Computed values

Q: What does DFT-LDA give for Sr-substituted polar orthorhombic ZrO2 with Sr on 6.25% of cation sites and 3.12% of the O sites vacant to compensate it (in-plane cell vectors of the polar phase's (001) plane scaled by -2% biaxial strain, own orientation of lowest energy, one special quasi-random Zr30Sr2O62 cell) (remark: not checked against measurements)?
A: The energy relative to the polar Pca21 film is -24.1 meV per formula unit.

Q: What does r²SCAN on HSE06 geometries give for a complex of substitutional Ta on the Hf site and substitutional Zr on the Hf site in HfO2 (Pca21) (charge 0, spin 1/2, about C1 symmetry, nucleus: Hf with 7 O at 2.04 to 2.25 Å, 3.52 Å from the atom with the most spin) (remark: the electron may be partly the host's own)?
A: The net spin on the atom (in its Voronoi cell) is 0.003 electrons.

Task: estimate the DFT (r2SCAN) result for a complex of substitutional Ga on the Si site and substitutional Zr on the Si site in alpha-quartz SiO2 (P3221) (net spin moment: 1 μB for charge 0, 0 μB for charge -1) (remark: the pair isn't bound at some charges; from an extrapolated curve; such values missed their lab check).
Answer: relaxation energy (charge 0, from the geometry of charge -1) 0.75 eV and Huang Rhys factor (charge 0, from the geometry of charge -1) 23

Q: What does DFT (r2SCAN) give for a complex of substitutional C on the O site and substitutional La on the Zr site in m-ZrO2 (charge +3, at a 3-fold site of O, C1 symmetry, local vibrational mode: the 3rd highest of 3) (remark: the structure may be metastable in r2SCAN)?
A: The share of the mode's kinetic energy (on an O 1.31 Å from the defect's C, the higher in share of 2 such) is 0.42, the share of the mode's kinetic energy (on an O 1.31 Å from the defect's C, the lower in share of 2 such) is 0.41 and the share of the mode's kinetic energy (on the defect's C) is 0.14.

Task: estimate the DFT (r2SCAN) result for Te on As's site at the As core of the perfect 60° dislocation in GaAs (F-43m) (Burgers vector 1/2⟨110⟩, line along ⟨110⟩, glide plane (111), core structure: glide set, with a 5/7 ring and a single period, one defect per 16.0 Å of line) (remark: this method missed its lab check in Si; includes the potential of a charged line, which depends on the cell).
Answer: binding energy to the dislocation (positive if they attract, Fermi level 0.16 eV above the valence band) 0.37 eV and binding energy to the dislocation (positive if they attract, Fermi level 0.72 eV above the valence band) 0.37 eV

Q: What does r²SCAN+rVV10 give for one Br atom on free-standing monolayer h-BN with a vacancy cluster of one B and its three nearest neighbours (at the maximum of the minimum-energy path through the sheet) (remark: bonds of the sheet break open; within the noise)?
A: The harmonic wavenumber of the guest with the sheet held still (3rd highest mode, negative if imaginary) is -50 cm-1.

Q: What does rev-vdW-DF2 give for the reaction CH3CCHCCH3* → CH3CCHCCH2* + H* on Al/Cu-terminated θ-CuAl2(101) (remark: this method missed its lab check; the surface itself rearranges)?
A: The activation barrier from the adsorbed reactant is 0.98 eV.

Task: estimate the RPBE//rev-vdW-DF2 result for the reaction Co(cyclo[CCHCHCHCH])* → Co* + cyclo[CCHCHCHCH]* on Co/Si-terminated CoSi2(110) (remark: the saddle has no imaginary mode on a rigid slab).
Answer: activation barrier from the adsorbed reactant 0.42 eV

Q: What does hybrid DFT (HSE06) give for a complex of substitutional B on the Mg site and substitutional F on the O site in periclase (MgO) (charge -1, spin 1/2, about Cs symmetry, nucleus: O with 1 B at 1.41 Å and 5 Mg at 2.01 to 2.42 Å, 1.41 Å from the atom with the most spin)?
A: The net p spin on the atom (in its PAW sphere) is 0.058 electrons.

Q: What does DFT (r2SCAN) give for an O atom (bonded to 2 In and 2 Zn; 2.45 Å from the defect) at an O vacancy (charge +2; the missing O was bonded to 3 In and 1 Zn; nearest metals In at 2.3 Å, In at 2.3 Å, In at 2.4 Å, Zn at 2.8 Å and Zn at 3.3 Å) in amorphous In-Ga-Zn oxide (In:Ga:Zn = 2:1:3) (remark: such values missed their lab check; a learned potential made the glass)?
A: The quadrupole coupling C_Q of ¹⁷O is -3.11 MHz and the field-gradient asymmetry η is 0.89.

Task: estimate the DFT (r2SCAN) result for a Zn atom (with a share of the trapped electrons; neighbours O at 1.90, 2.05 and 2.19 Å; nearest metal Zn at 2.41 Å; 4.21 Å from the defect) at interstitial H (charge -1; as a hydroxyl; nearest metals Zn at 2.6 Å, Zn at 2.6 Å, Zn at 2.6 Å, Ga at 2.6 Å and Zn at 2.8 Å) in amorphous In-Ga-Zn oxide (In:Ga:Zn = 1:3:6) (remark: a learned potential made the glass; it may ionize in a larger cell; metals trap two of the electrons, and in HSE06 such forms are almost never as stable as charge +1; includes a lasting rearrangement of the glass).
Answer: gain of s electrons in the atom's sphere (relative to the same atom without the defect) 0.07

Q: What does r²SCAN on r²SCAN+rVV10 geometries give for a surface O atom (bonded to 2 Al, and to Zr of the adsorbate; level with the adsorbate-free surface's top heavy atom; one of 3 alike) beside the adsorbed product of the step O-H* + (O)2ZrCl2* → (O)3ZrCl* + HCl (earlier: ZrCl4 binds at O-H and loses Cl as HCl, then the grafted group loses Cl as HCl to another O-H) on hydroxylated α-Al2O3(0001), with 15.3 bridging OH per nm² (coverage 0.73 per nm²) (remark: the product may have lower forms)?
A: The Bader charge of O (ground state) is -1.44 e, the Bader charge of O (with the core hole, counting its charge) is -0.86 e and the range of the initial-state O 1s shifts over the like atoms (highest less lowest) is 0.13 eV.